Computed values

When gaseous La(NH2)3 (name: triamidolanthanum) is calculated with binary-encounter-Bethe (BEB) theory on G0W0 levels//ωB97X-D3(BJ) (remark: not checked against measurements), the peak total electron-impact ionisation cross-section is 15.7 Å² and the energy of the electron-impact ionisation cross-section maximum is 70 eV.
We ran r2SCAN meta-GGA on an O atom (bonded to 2 In and 3 Zn; to 1 In and 3 Zn without the defect; 3.54 Å from the defect) at an O vacancy holding one H (charge +1; as H on metal; the missing O was bonded to 1 Ga and 3 Zn; nearest metals Zn at 1.8 Å, Zn at 2.0 Å, Zn at 2.3 Å, Ga at 2.9 Å and Zn at 3.4 Å) in amorphous In-Ga-Zn oxide (In:Ga:Zn = 2:1:3) (remark: such values missed their lab check; a learned potential made the glass) and found that its C_Q(¹⁷O) is 1.62 MHz and its electric-field-gradient (EFG) asymmetry η is 0.66.
When interstitial Ni at the Ga core of the Lomer edge dislocation in GaP [F$\bar{4}$3m] (Burgers vector 1/2⟨110⟩, line along ⟨110⟩, glide plane (001), core structure: 5/7 ring, one defect per 15.4 Å of line) is calculated with r2SCAN meta-GGA (remark: not checked against measurements; includes the potential of a charged line, which depends on the cell; the crystal between the cell's cores is strongly sheared), the ε(+1/0) − E$_{VBM}$,bulk at the core is 0.43 eV.
We ran HSE06-D3(BJ) on r2SCAN+rVV10 geometries on one Cl$_2$ molecule on free-standing graphene with a six-atom pore (one ring) (dissociatively chemisorbed) (remark: one such state, which may not be the lowest) and found that its largest opposing on-site moment, absolute value inside the PAW augmentation sphere is 0.55 Bohr magnetons and its magnitude of the largest atomic moment in its PAW sphere is 0.55 Bohr magnetons.
We ran DFT (PBEsol) on the band of the Si-O stretch of OH bonded to Si (mixed with the motion of the slab's own bonds; 3 modes per cell) at the reacting site after the step Al-O-H* + HfCl4 → Al-O-HfCl3* + HCl (earlier: AlMe3 monomer binds at O-H and loses Me as CH4, then H2O replaces the grafted group's Me with OH, releasing CH4 (twice)) on α-cristobalite SiO$_2$(101) surface with 4.9 single silanol groups per nm² (simulation cell of 1.6 nm²) (remark: such values missed their lab check in r2SCAN+rVV10; the product may have lower forms) and found that its harmonic vibrational frequency (intensity-weighted average) is 954 cm-1.
When a C atom (bonded to O and Cr, and to O of the surface) of intact adsorbed Cr(CO)6 on hydroxylated monoclinic HfO$_2$ ($\bar{1}$11) facet with 2.3 terminal OH and 2.3 μ-OH groups per nm² (θ = 0.76 nm⁻²) is calculated with PBEsol ΔSCF on r2SCAN+rVV10 geometries (remark: not checked against measurements; a bond of the surface opens; less sure, as electrons probably drifted into a level that the hole pulls down), the XPS chemical shift of C 1s vs. C bonded to O and Cr in the free Cr(CO)$_6$ molecule is -1.19 eV.
When the SiClCH₂CHCH₂–NiSi(010) adsorption system (nickel/silicon surface termination, Miller indices in the b < a < c setting) is calculated with rev-vdW-DF2, the sum of net atomic Bader charges over the adsorbate is -1.10 e, the change in work function due to adsorption of one adsorbate per 1.16 nm² is -0.08 eV and the ω$_{max}$ of the adsorbate (harmonic) is 2977 cm-1.
When a substrate-free HfO$_2$ film with a thickness of 6 cation layers, cut parallel to the (010) plane of the polar Pca21 crystal (c-polar, 2×1 surface cell (53 Å²), clean faces, 2 La_Hf + 1 V_O, in the middle of the film) is calculated with r2SCAN+rVV10 (remark: not checked against measurements; includes the doped film's leaving its phase; its sign can depend on which middle layer the dopants took), the dopant-induced change in the vacuum energy difference across the slab (surface with higher E$_{vac}$ before doping minus the opposite surface) is -1.73 eV.